Simulation summary

Task: estimate the LDA result for MoNbAl6 (space group Cmmm, No. 65).
Answer: density of states within about 0.2 eV of the Fermi level 0.397 states/eV per atom

Q: What does r2SCAN+rVV10 give for GeZr4S3Se7 (space group P3m1, No. 156)?
A: The formation energy is -1.4 eV/atom.

Q: What does r²SCAN give for Ti5Ge (space group Cmmm, No. 65) (with the lattice vectors of Ti5Sn)?
A: The mean distance to the nearest neighbour is 2.848 Å and the mean distance from the Ge site to its 12 nearest neighbours is 2.939 Å.

Task: estimate the PBEsol result for In2Al (space group P4/mmm).
Answer: volume 23 Å³/atom

Q: What does PBEsol give for Ba4RhAsBrCl (space group P2/m) (+1% uniaxial strain along [010]) (remark: without LO-TO splitting)?
A: The highest zone-center phonon frequency is 151 cm-1.

Q: What does TM give for Ca2PdPt3 (space group R-3m, No. 166)?
A: The volume is 18 Å³/atom.

Task: estimate the HISS result for TiTa4 (space group R-3m).
Answer: calculated band gap 0.0 eV

Q: What does PET-OMAD-S (machine-learned potential) give for CuAgZn2 (space group Fm-3m, No. 225)?
A: The volume is 14 Å³/atom.

Q: What does PET-MAD-S 1.6 (machine-learned potential) give for ordered Ge0.8Sn0.2Te (space group R-3m, No. 166) (remark: without LO-TO splitting)?
A: The highest zone-center phonon frequency is 165 cm-1.

Q: What does HSE06 give for NbPtCu2 (space group P4/mmm, No. 123)?
A: The lowest optical phonon at the zone centre (negative if imaginary) is 73.32 cm⁻¹.

Q: What does HSE12s give for Zr2CuB2 (space group Cmmm, No. 65)?
A: The density of states within about 0.2 eV of the Fermi level is 0.396 states/eV per atom.

Task: estimate the PBEsol+DMFT result for CaV2O5 (space group Pmmn, No. 59).
Answer: largest lasting moment of a d shell in the paramagnet 0.988 μB and largest instantaneous moment of a d shell 1.576 μB